Simulation summary

Compound, Space group, Method, Re ε_r at 633 nm wavelength, Imaginary part of the dielectric function at 633 nm
InAuAg6, #123, r²SCAN, -21, 6.5
Ag7Mg2Ca3, #166, r²SCAN, -14, 4.7
NbY2La3N6, #12, r²SCAN, 4.7, 1.6
Ag2MgSr2, #15, r²SCAN, -12, 8.0
GaInCo2Fe2Ti2, #115, r²SCAN, 9.9, 16
Y2Pt2In, Cmmm, r²SCAN, -1.7, 15
NiMoWP3, #12, r²SCAN, 6.4, 22
Al2GaNi5, #139, r²SCAN, -4.5, 16
TiIrGe, Pnma, r²SCAN, 6.2, 23
HgTi, #123, r²SCAN, 2.6, 19
CuAgZn3, Pnma, r²SCAN, -20, 22
La3Ni2Sn4, C2/m, r²SCAN, 4.9, 17
InSc4N3, #194, r²SCAN, -0.03, 7.7
FeNiSr2O6, #225, r2SCAN+U, 1.9, 4.0
AlSc3, #221, r²SCAN, -7.1, 16
Li6LaPd2, P4/mmm, r²SCAN, -7.3, 6.0
Y2Mo2Ge2C, C2/m, r²SCAN, 8.8, 19
Al2Ga5Mg2, #2, r²SCAN, -26, 26
Y3Mg3CuAuZn, P-6, r²SCAN, -11, 18
Ga2ZnPd2Y, #164, r²SCAN, -11, 15
Ga4IrRh3La2, #115, r²SCAN, -0.13, 21
AlCrSc2C, #123, r²SCAN, 1.1, 16
Al2Pd8Se, #12, r²SCAN, -2.3, 19
Ru2TaMg, #123, r²SCAN, 17, 19
Zn3Sc, #194, r²SCAN, -9.6, 16
RhSr6Na2, #225, r²SCAN, -5.8, 4.3
Zn2IrLa8, #12, r²SCAN, -11, 25
BaAu2Al3, Cmcm, r²SCAN, -1.8, 29
Al3Cu2PtZr3, #189, r²SCAN, 1.5, 21
CuSc6Se3S2, C2/m, r²SCAN, -1.3, 8.2
Au5AgMg4, #123, r²SCAN, -25, 11
Zn3Rh4Mg, #166, r²SCAN, -2.4, 9.8